Computed values

BaPtCl6 (R-3) / DFT-r2SCAN / calculated energy gap 2.15 eV
BiAuO2 (C2/m) / DFT-HSE06 / calculated energy gap 1.91 eV
Bi2OTe2 (R-3m) / DFT-HSE06 / calculated energy gap 0.88 eV
Zr6ReSb2 (P-62m) / DFT-PBEsol / calculated energy gap 0.00 eV